Simulation summary

Cu$_4$Si (No. 87), (110) facet, terminated by half a plane of Si, with Cu beneath | DFT-r2SCAN | surface relaxation Δz of the outer Si atoms (relative to the slab center, outward positive): -0.30 Å
MnSe$_6$Sn$_5$ (No. 12), (001) facet, terminated by half a plane of Sn, with Se beneath | r²SCAN+rVV10 | site-projected magnetic moment of the outermost Mn atoms: 4.36 μB
S$_5$Th$_2$ (No. 60), substitutional P on the S site, 8d site (0.1, 0.4, 0.15) | r²SCAN with HSE06 band edges | full width at half maximum of the emission band at 300 K for electron capture at charge 0: 0.38 eV
Au$_2$Nb$_3$ (No. 139), (103) facet, Nb-terminated, with Au beneath | DFT-r2SCAN | work function Φ: 4.1 eV
F$_2$O$_4$Pb$_2$S (No. 15) | r²SCAN with HSE06 band edges | p-type pinning level above the valence band edge: 0.79 eV
ε-Cu3Sn (Pmmn), dilute Pt solute | DFT-r2SCAN (remark: it replaces Cu; with a chemical potential of 0.0 eV for the replaced atom) | solution energy relative to the elemental solute: -0.82 eV
alpha-CuInSe$_2$, substitutional N on the Se site | r²SCAN with HSE06 band edges | (0/−) CTL above the VBM: 0.05 eV | (0/−) CTL below the CBM: 0.70 eV
orthorhombic inverse perovskite OSiSr$_3$, substitutional N on the Si site | r²SCAN+rVV10 with HSE06 band edges | ZPL for capture of a valence-band hole (initial charge state 0): 0.37 eV | Franck–Condon relaxation energy on hole trapping by the 0 charge state: 0.32 eV | mean phonon energy ħω for hole capture at q = 0: 28 meV | Huang–Rhys factor (lower bound) for hole capture in the 0 charge state: 11.6 | classical hole capture barrier from the configuration coordinate diagram (initial charge 0): 0.00 eV
YInO$_3$ (No. 206), randomly substituted solid solution | DFT-r2SCAN | mixing enthalpy: 34.2 meV/atom | alloy interaction parameter: 0.342 eV per shared site | crystallographic density D$_x$: 5.96 g/cm^3 | volume in excess of the Vegard's law prediction: 0.3 %
ordered MgSe$_{0.5}$S$_{0.5}$ (No. 156), substitutional Al on the Mg site, growth environment in which the defect forms most readily, lattice site 1b (1/3, 2/3, 0.48) | r²SCAN with HSE06 band edges (remark: further charges may be stable) | formation energy (E$_F$ = E$_g$/2): -0.51 eV
Bi2Te3 (C2/m), interstitial H | r²SCAN+rVV10 with HSE06 band edges | (+/0) CTL above the VBM: 0.54 eV | (+/0) CTL below the CBM: 0.00 eV
SnTe$_3$Y$_4$ (No. 139), (100) facet, SnTe3Y4-terminated, with SnTe3Y4 beneath | r²SCAN+rVV10 | work function Φ: 3.2 eV
InO$_6$Sr$_2$Ta (No. 12), (11$\bar{1}$) facet, terminated by Sr$_{1.5}$O$_{1.5}$ (out of Sr$_2$O$_2$), with O beneath and, on the other side, terminated by Sr$_{0.5}$O$_{0.5}$ (out of Sr$_2$O$_2$), with O beneath | DFT-r2SCAN | surface energy averaged over both terminations: 1.29 J m-2 | position of filled surface states above the valence band edge: 0.34 eV | depth of empty surface states below the conduction band minimum: 1.03 eV | mean tensile surface stress averaged over in-plane directions: 1.1 N/m
hafnon (HfO$_4$Si), Si on the Hf site adjacent to a missing Hf atom | PBE0 | complex binding energy (> 0 is attractive) for (Si$_{Hf}$-V$_{Hf}$)$^{0}$ formed from Si$_{Hf}^{0}$ + V$_{Hf}^{0}$: 2.01 eV | complex binding energy (> 0 is attractive) for (Si$_{Hf}$-V$_{Hf}$)$^{-}$ formed from Si$_{Hf}^{0}$ + V$_{Hf}^{-}$: 2.73 eV | complex binding energy (> 0 is attractive) for (Si$_{Hf}$-V$_{Hf}$)$^{2-}$ formed from Si$_{Hf}^{0}$ + V$_{Hf}^{2-}$: 2.80 eV
BaAl2Sb2O7 (R32) | DFT-r2SCAN | minimum aluminum–oxygen bond distance d$_{min}$: 1.72 Å | minimum antimony–oxygen bond distance d$_{min}$: 1.96 Å | minimum barium–oxygen bond distance d$_{min}$: 2.79 Å
Ti3Pd5 (P4/mmm), (001) surface, ending in Pd over Ti | DFT-r2SCAN | surface energy averaged over both terminations: 1.95 J m-2 | mean tensile surface stress averaged over in-plane directions: 3.4 N/m